## amorphous phase of In-Ga-Zn-O with 1:1:2 cation stoichiometry, O atom (bonded to 2 In and 2 Zn; 3.71 Å from the defect) at an O vacancy (charge +2; the missing O was bonded to 1 In and 3 Zn; nearest metals In at 2.1 Å, Zn at 2.3 Å, Zn at 2.5 Å, Zn at 2.8 Å and Ga at 3.4 Å)
r2SCAN results
remark: not checked against measurements; a learned potential made the glass; without the cell's charged background, about 0.2 eV higher per unit of positive charge; with the core hole its sign may differ
O 1s binding energy shift in the initial-state approximation, relative to the O mean in the pristine film: 0.47 eV
initial-state O 1s core-level binding energy shift relative to the same atom in the defect-free structure: -0.04 eV

## a-InGaZnO4 (cooling rate 270 K/ps), O atom (bonded to 2 In, 1 Ga and 1 Zn; to 2 In and 1 Ga without the defect; 2.05 Å from the defect) at an O vacancy holding one H (charge -1; as H on metal; the missing O was bonded to 1 In, 1 Ga and 1 Zn; nearest metals Zn at 1.5 Å, Ga at 2.0 Å, In at 2.8 Å, In at 3.2 Å and Ga at 3.3 Å)
r2SCAN results
remark: not checked against measurements; a learned potential made the glass; it may ionize in a larger cell; metals trap two of the electrons, and in HSE06 such forms are almost never as stable as charge +1; without the cell's charged background, about 0.2 eV higher per unit of positive charge; with the core hole its sign may differ
O 1s binding energy shift in the initial-state approximation, relative to the O mean in the pristine film: -0.33 eV
initial-state O 1s core-level binding energy shift relative to the same atom in the defect-free structure: -0.33 eV

## amorphous phase of In-Ga-Zn-O with 3:1:1 cation stoichiometry, O atom (bonded to 2 In and 2 Zn; 3.83 Å from the defect) at interstitial H (charge +1; as a hydroxyl; nearest metals In at 2.5 Å, Zn at 2.6 Å, In at 2.8 Å, In at 2.8 Å and Zn at 2.8 Å)
r2SCAN results
remark: not checked against measurements; a learned potential made the glass; includes a lasting rearrangement of the glass; without the cell's charged background, about 0.2 eV higher per unit of positive charge; with the core hole its sign may differ
O 1s binding energy shift in the initial-state approximation, relative to the O mean in the pristine film: -0.13 eV
initial-state O 1s core-level binding energy shift relative to the same atom in the defect-free structure: 0.12 eV

## amorphous phase of In-Ga-Zn-O with 1:3:2 cation stoichiometry, O atom (bonded to 2 Ga and 1 Zn; 3.31 Å from the defect) at an O vacancy holding one H (charge -1; as H on metal; the missing O was bonded to 1 In, 1 Ga and 1 Zn; nearest metals Zn at 1.5 Å, Ga at 1.6 Å, In at 2.4 Å, Ga at 3.1 Å and Zn at 3.3 Å)
r2SCAN results
remark: not checked against measurements; a learned potential made the glass; the structure isn't a minimum in HSE06; metals trap two of the electrons, and in HSE06 such forms are almost never as stable as charge +1; without the cell's charged background, about 0.2 eV higher per unit of positive charge; with the core hole its sign may differ
O 1s binding energy shift in the initial-state approximation, relative to the O mean in the pristine film: 0.27 eV
initial-state O 1s core-level binding energy shift relative to the same atom in the defect-free structure: 0.13 eV

## amorphous InZnO_x (In/Zn = 1/5), O atom (bonded to 1 In and 3 Zn; 3.19 Å from the defect) at an O vacancy holding one H (charge +1; as H on metal; the missing O was bonded to 4 Zn; nearest metals Zn at 1.9 Å, Zn at 2.0 Å, Zn at 2.0 Å, Zn at 2.8 Å and Zn at 3.1 Å)
r2SCAN results
remark: not checked against measurements; a learned potential made the glass; without the cell's charged background, about 0.2 eV higher per unit of positive charge; with the core hole its sign may differ
O 1s binding energy shift in the initial-state approximation, relative to the O mean in the pristine film: -0.26 eV
initial-state O 1s core-level binding energy shift relative to the same atom in the defect-free structure: -0.20 eV

## amorphous In-Ga oxide (In:Ga = 1:5), O atom (bonded to 3 Ga; 3.51 Å from the defect) at an O vacancy (charge +2; the missing O was bonded to 3 Ga; nearest metals Ga at 1.7 Å, Ga at 2.1 Å, Ga at 2.2 Å, Ga at 2.4 Å and Ga at 3.2 Å)
r2SCAN results
remark: not checked against measurements; a learned potential made the glass; without the cell's charged background, about 0.2 eV higher per unit of positive charge; with the core hole its sign may differ
O 1s binding energy shift in the initial-state approximation, relative to the O mean in the pristine film: 0.22 eV
initial-state O 1s core-level binding energy shift relative to the same atom in the defect-free structure: 0.20 eV

## amorphous phase of In-Ga-Zn-O with 1:1:4 cation stoichiometry, O atom (bonded to 2 Ga and 1 Zn; 2.91 Å from the defect) at an O vacancy holding one H (charge +1; as H on metal; the missing O was bonded to 2 Ga and 1 Zn; nearest metals Zn at 1.9 Å, Ga at 1.9 Å, Ga at 1.9 Å, Ga at 3.2 Å and Ga at 3.4 Å)
r2SCAN results
remark: not checked against measurements; a learned potential made the glass; without the cell's charged background, about 0.2 eV higher per unit of positive charge; with the core hole its sign may differ
O 1s binding energy shift in the initial-state approximation, relative to the O mean in the pristine film: 0.27 eV
initial-state O 1s core-level binding energy shift relative to the same atom in the defect-free structure: 0.32 eV

## amorphous InZnO_x (In/Zn = 1/3), O atom (bonded to 2 In and 2 Zn; to 2 In and 1 Zn without the defect; 2.93 Å from the defect) at interstitial H (charge -1; as H on metal; nearest metals Zn at 1.7 Å, In at 1.9 Å, Zn at 2.6 Å, Zn at 2.8 Å and Zn at 3.2 Å)
r2SCAN results
remark: not checked against measurements; a learned potential made the glass; usually not the lowest form at this charge; without the cell's charged background, about 0.2 eV higher per unit of positive charge; with the core hole its sign may differ
O 1s binding energy shift in the initial-state approximation, relative to the O mean in the pristine film: -0.34 eV
initial-state O 1s core-level binding energy shift relative to the same atom in the defect-free structure: -0.11 eV

## amorphous In2O3, O atom (bonded to 4 In; 3.71 Å from the defect) at interstitial H (charge -1; as a hydroxyl; nearest metals In at 2.6 Å, In at 2.7 Å, In at 3.0 Å, In at 3.2 Å and In at 3.2 Å)
r2SCAN results
remark: not checked against measurements; a learned potential made the glass; it may ionize in a larger cell; metals trap two of the electrons, and in HSE06 such forms are almost never as stable as charge +1; includes a lasting rearrangement of the glass; without the cell's charged background, about 0.2 eV higher per unit of positive charge; with the core hole its sign may differ
O 1s binding energy shift in the initial-state approximation, relative to the O mean in the pristine film: 0.19 eV
initial-state O 1s core-level binding energy shift relative to the same atom in the defect-free structure: -0.06 eV

## amorphous phase of In-Ga-Zn-O with 2:2:1 cation stoichiometry, O atom (bonded to 1 In and 2 Ga; 3.76 Å from the defect) at interstitial H (charge -1; as a hydroxyl; nearest metals Zn at 2.5 Å, In at 2.7 Å, Zn at 2.7 Å, In at 3.0 Å and Ga at 3.1 Å)
r2SCAN results
remark: not checked against measurements; a learned potential made the glass; metals trap two of the electrons, and in HSE06 such forms are almost never as stable as charge +1; without the cell's charged background, about 0.2 eV higher per unit of positive charge; with the core hole its sign may differ
O 1s binding energy shift in the initial-state approximation, relative to the O mean in the pristine film: 0.15 eV
initial-state O 1s core-level binding energy shift relative to the same atom in the defect-free structure: 0.07 eV

## amorphous phase of In-Ga-Zn-O with 2:1:1 cation stoichiometry, O atom (bonded to 1 In, 1 Ga and 1 Zn; 2.04 Å from the defect) at interstitial H (charge -1; as a hydroxyl; nearest metals In at 2.5 Å, In at 2.7 Å, Zn at 2.7 Å, In at 2.8 Å and Ga at 3.0 Å)
r2SCAN results
remark: not checked against measurements; a learned potential made the glass; metals trap two of the electrons, and in HSE06 such forms are almost never as stable as charge +1; includes a lasting rearrangement of the glass; without the cell's charged background, about 0.2 eV higher per unit of positive charge; with the core hole its sign may differ
O 1s binding energy shift in the initial-state approximation, relative to the O mean in the pristine film: 0.18 eV
initial-state O 1s core-level binding energy shift relative to the same atom in the defect-free structure: 0.52 eV

## amorphous phase of In-Ga-Zn-O with 1:4:1 cation stoichiometry, O atom (bonded to 2 In and 1 Ga; to 2 In and 2 Ga without the defect; 2.46 Å from the defect) at an O vacancy (charge +2; the missing O was bonded to 1 In and 2 Ga; nearest metals Ga at 1.7 Å, Ga at 2.1 Å, In at 2.8 Å, Zn at 3.0 Å and Ga at 3.4 Å)
r2SCAN results
remark: not checked against measurements; a learned potential made the glass; without the cell's charged background, about 0.2 eV higher per unit of positive charge; with the core hole its sign may differ
O 1s binding energy shift in the initial-state approximation, relative to the O mean in the pristine film: -0.39 eV
initial-state O 1s core-level binding energy shift relative to the same atom in the defect-free structure: -0.14 eV

## amorphous In-Ga-Zn oxide (In:Ga:Zn = 2:3:1), O atom (bonded to 2 In and 1 Ga; 3.19 Å from the defect) at an O vacancy holding two H (charge +2; as one H on metal and a hydroxyl; the missing O was bonded to 1 In and 2 Ga; nearest metals Ga at 2.0 Å, In at 2.0 Å, Ga at 2.5 Å, Zn at 3.5 Å and Ga at 3.5 Å)
r2SCAN results
remark: not checked against measurements; a learned potential made the glass; without the cell's charged background, about 0.2 eV higher per unit of positive charge; with the core hole its sign may differ
O 1s binding energy shift in the initial-state approximation, relative to the O mean in the pristine film: 0.06 eV
initial-state O 1s core-level binding energy shift relative to the same atom in the defect-free structure: 0.06 eV

## amorphous In-Ga oxide (In:Ga = 3:1), O atom (bonded to 3 In; to 4 In without the defect; 2.83 Å from the defect) at an O vacancy holding two H (charge +2; as one H on metal and a hydroxyl; the missing O was bonded to 1 In and 2 Ga; nearest metals In at 1.8 Å, Ga at 1.8 Å, Ga at 2.7 Å, Ga at 2.9 Å and Ga at 3.5 Å)
r2SCAN results
remark: not checked against measurements; a learned potential made the glass; without the cell's charged background, about 0.2 eV higher per unit of positive charge; with the core hole its sign may differ
O 1s binding energy shift in the initial-state approximation, relative to the O mean in the pristine film: -0.45 eV
initial-state O 1s core-level binding energy shift relative to the same atom in the defect-free structure: -0.24 eV

## amorphous phase of In-Ga-Zn-O with 1:3:6 cation stoichiometry, O atom (bonded to 1 Ga and 3 Zn; 3.89 Å from the defect) at an O vacancy holding two H (charge 0; as two H on metals; the missing O was bonded to 1 In, 1 Ga and 1 Zn; nearest metals Ga at 2.2 Å, Zn at 2.2 Å, In at 2.3 Å, Zn at 3.3 Å and Zn at 3.5 Å)
r2SCAN results
remark: not checked against measurements; a learned potential made the glass; with the core hole its sign may differ
O 1s binding energy shift in the initial-state approximation, relative to the O mean in the pristine film: 0.19 eV
initial-state O 1s core-level binding energy shift relative to the same atom in the defect-free structure: -0.01 eV

## amorphous phase of In-Ga-Zn-O with 5:1:6 cation stoichiometry, O atom (bonded to 1 In and 3 Zn; 3.64 Å from the defect) at interstitial H (charge +1; as a hydroxyl; nearest metals Zn at 2.6 Å, Zn at 2.6 Å, In at 2.6 Å, Zn at 2.8 Å and Zn at 2.8 Å)
r2SCAN results
remark: not checked against measurements; a learned potential made the glass; includes a lasting rearrangement of the glass; without the cell's charged background, about 0.2 eV higher per unit of positive charge; with the core hole its sign may differ
O 1s binding energy shift in the initial-state approximation, relative to the O mean in the pristine film: 0.41 eV
initial-state O 1s core-level binding energy shift relative to the same atom in the defect-free structure: -0.03 eV

## amorphous Ga-Zn oxide (Ga:Zn = 2:1), O atom (neighbours Ga at 1.79 Å (which has 4 O), Ga at 1.82 Å (5 O); 3.53 Å from the defect) at an O vacancy holding one H (charge -1; as H on metal; the missing O was bonded to 2 Ga and 2 Zn; nearest metals Ga at 1.1 Å, Ga at 1.7 Å, Zn at 2.5 Å, Ga at 3.2 Å and Zn at 3.4 Å)
r2SCAN results
remark: not checked against measurements; a learned potential made the glass; metals trap two of the electrons, and in HSE06 such forms are almost never as stable as charge +1; includes a lasting rearrangement of the glass; without the cell's charged background, about 0.2 eV higher per unit of positive charge; with the core hole its sign may differ
O 1s binding energy shift in the initial-state approximation, relative to the O mean in the pristine film: -0.98 eV
initial-state O 1s core-level binding energy shift relative to the same atom in the defect-free structure: -0.75 eV

## amorphous In-Zn oxide (In:Zn = 2:1), O atom (bonded to 1 In and 3 Zn; 3.85 Å from the defect) at interstitial H (charge +1; as a hydroxyl; nearest metals Zn at 2.3 Å, In at 2.6 Å, In at 2.6 Å, Zn at 2.6 Å and In at 2.9 Å)
r2SCAN results
remark: not checked against measurements; a learned potential made the glass; without the cell's charged background, about 0.2 eV higher per unit of positive charge; with the core hole its sign may differ
O 1s binding energy shift in the initial-state approximation, relative to the O mean in the pristine film: -0.05 eV
initial-state O 1s core-level binding energy shift relative to the same atom in the defect-free structure: -0.04 eV

## amorphous Ga2O3, O atom (bonded to 3 Ga; 1.92 Å from the defect) at an O vacancy (charge +2; the missing O was bonded to 4 Ga; nearest metals Ga at 2.1 Å, Ga at 2.2 Å, Ga at 2.3 Å, Ga at 2.4 Å and Ga at 3.3 Å)
r2SCAN results
remark: not checked against measurements; a learned potential made the glass; without the cell's charged background, about 0.2 eV higher per unit of positive charge; with the core hole its sign may differ
O 1s binding energy shift in the initial-state approximation, relative to the O mean in the pristine film: 0.57 eV
initial-state O 1s core-level binding energy shift relative to the same atom in the defect-free structure: 0.59 eV

## amorphous In-Ga-Zn oxide (In:Ga:Zn = 4:2:3), O atom (bonded to 2 In and 2 Zn; 3.86 Å from the defect) at interstitial H (charge -1; as H on metal; nearest metals In at 1.8 Å, Zn at 1.8 Å, Ga at 2.8 Å, In at 2.9 Å and Zn at 3.0 Å)
r2SCAN results
remark: not checked against measurements; a learned potential made the glass; usually not the lowest form at this charge; without the cell's charged background, about 0.2 eV higher per unit of positive charge; with the core hole its sign may differ
O 1s binding energy shift in the initial-state approximation, relative to the O mean in the pristine film: 0.42 eV
initial-state O 1s core-level binding energy shift relative to the same atom in the defect-free structure: -0.09 eV

## amorphous GaZnO_x (Ga/Zn = 1/5), O atom (of a hydroxyl; neighbours Zn at 2.05 Å (which has 4 O), Zn at 2.06 Å (3 O), Zn at 2.22 Å (4 O); H at 0.975 Å; 0.98 Å from the defect) at an O vacancy holding two H (charge +2; as one H on metal and a hydroxyl; the missing O was bonded to 4 Zn; nearest metals Zn at 2.1 Å, Zn at 2.2 Å, Zn at 2.3 Å, Zn at 2.8 Å and Zn at 3.7 Å)
r2SCAN results
remark: not checked against measurements; a learned potential made the glass; without the cell's charged background, about 0.2 eV higher per unit of positive charge; with the core hole its sign may differ
O 1s binding energy shift in the initial-state approximation, relative to the O mean in the pristine film: 0.93 eV
initial-state O 1s core-level binding energy shift relative to the same atom in the defect-free structure: 1.29 eV

## amorphous phase of In-Ga-Zn-O with 1:2:1 cation stoichiometry, O atom (bonded to 1 In and 2 Ga; 3.00 Å from the defect) at interstitial H (charge +1; as a hydroxyl; nearest metals Ga at 2.3 Å, Zn at 2.4 Å, Ga at 2.5 Å, Zn at 2.7 Å and Ga at 2.9 Å)
r2SCAN results
remark: not checked against measurements; a learned potential made the glass; without the cell's charged background, about 0.2 eV higher per unit of positive charge; with the core hole its sign may differ
O 1s binding energy shift in the initial-state approximation, relative to the O mean in the pristine film: 0.34 eV
initial-state O 1s core-level binding energy shift relative to the same atom in the defect-free structure: -0.05 eV

## amorphous InZnO_x (In/Zn = 5/1), O atom (bonded to 2 In and 1 Zn; 2.77 Å from the defect) at an O vacancy holding one H (charge +1; as H on metal; the missing O was bonded to 1 In and 2 Zn; nearest metals In at 1.8 Å, Zn at 2.1 Å, Zn at 2.7 Å, In at 3.6 Å and In at 3.6 Å)
r2SCAN results
remark: not checked against measurements; a learned potential made the glass; without the cell's charged background, about 0.2 eV higher per unit of positive charge; with the core hole its sign may differ
O 1s binding energy shift in the initial-state approximation, relative to the O mean in the pristine film: -0.36 eV
initial-state O 1s core-level binding energy shift relative to the same atom in the defect-free structure: 0.04 eV

## amorphous InGaO_x (In/Ga = 1/1), O atom (bonded to 1 In and 3 Ga; 2.91 Å from the defect) at interstitial H (charge -1; as a hydroxyl; nearest metals Ga at 2.6 Å, In at 2.6 Å, In at 2.6 Å, In at 2.7 Å and In at 3.2 Å)
r2SCAN results
remark: not checked against measurements; a learned potential made the glass; it may ionize in a larger cell; metals trap two of the electrons, and in HSE06 such forms are almost never as stable as charge +1; without the cell's charged background, about 0.2 eV higher per unit of positive charge; with the core hole its sign may differ
O 1s binding energy shift in the initial-state approximation, relative to the O mean in the pristine film: 0.24 eV
initial-state O 1s core-level binding energy shift relative to the same atom in the defect-free structure: 0.03 eV

## amorphous phase of In-Ga-Zn-O with 3:1:2 cation stoichiometry, O atom (bonded to 3 In; 2.90 Å from the defect) at interstitial H (charge -1; as H on metal; nearest metals In at 1.7 Å, Ga at 2.9 Å, In at 3.0 Å, In at 3.4 Å and In at 3.4 Å)
r2SCAN results
remark: not checked against measurements; a learned potential made the glass; usually not the lowest form at this charge; without the cell's charged background, about 0.2 eV higher per unit of positive charge; with the core hole its sign may differ
O 1s binding energy shift in the initial-state approximation, relative to the O mean in the pristine film: -0.01 eV
initial-state O 1s core-level binding energy shift relative to the same atom in the defect-free structure: 0.07 eV

## amorphous InZnO_x (In/Zn = 1/1), O atom (bonded to 3 In; 3.32 Å from the defect) at interstitial H (charge +1; as a hydroxyl; nearest metals In at 2.3 Å, Zn at 2.5 Å, In at 2.6 Å, In at 2.6 Å and In at 2.9 Å)
r2SCAN results
remark: not checked against measurements; a learned potential made the glass; without the cell's charged background, about 0.2 eV higher per unit of positive charge; with the core hole its sign may differ
O 1s binding energy shift in the initial-state approximation, relative to the O mean in the pristine film: -0.46 eV
initial-state O 1s core-level binding energy shift relative to the same atom in the defect-free structure: -0.02 eV

## amorphous Ga-Zn oxide (Ga:Zn = 1:2), O atom (bonded to 3 Zn; to 4 Zn without the defect; 3.41 Å from the defect) at an O vacancy (charge +2; the missing O was bonded to 1 Ga and 3 Zn; nearest metals Ga at 2.1 Å, Zn at 2.2 Å, Zn at 2.4 Å, Zn at 3.1 Å and Zn at 3.1 Å)
r2SCAN results
remark: not checked against measurements; a learned potential made the glass; without the cell's charged background, about 0.2 eV higher per unit of positive charge; with the core hole its sign may differ
O 1s binding energy shift in the initial-state approximation, relative to the O mean in the pristine film: -0.49 eV
initial-state O 1s core-level binding energy shift relative to the same atom in the defect-free structure: -0.14 eV

## amorphous InGaO_x (In/Ga = 1/2), O atom (bonded to 1 In and 2 Ga; 2.93 Å from the defect) at interstitial H (charge -1; as H on metal; nearest metals In at 1.8 Å, Ga at 1.9 Å, Ga at 3.2 Å, In at 3.3 Å and Ga at 3.7 Å)
r2SCAN results
remark: not checked against measurements; a learned potential made the glass; usually not the lowest form at this charge; without the cell's charged background, about 0.2 eV higher per unit of positive charge; with the core hole its sign may differ
O 1s binding energy shift in the initial-state approximation, relative to the O mean in the pristine film: -0.29 eV
initial-state O 1s core-level binding energy shift relative to the same atom in the defect-free structure: 0.10 eV

## amorphous phase of In-Ga-Zn-O with 5:1:3 cation stoichiometry, O atom (bonded to 2 In and 1 Zn; to 3 In and 1 Zn without the defect; 1.63 Å from the defect) at interstitial H (charge +1; as a hydroxyl; nearest metals Zn at 2.3 Å, In at 2.6 Å, In at 2.7 Å, In at 2.8 Å and In at 2.9 Å)
r2SCAN results
remark: not checked against measurements; a learned potential made the glass; without the cell's charged background, about 0.2 eV higher per unit of positive charge; with the core hole its sign may differ
O 1s binding energy shift in the initial-state approximation, relative to the O mean in the pristine film: -0.41 eV
initial-state O 1s core-level binding energy shift relative to the same atom in the defect-free structure: -0.04 eV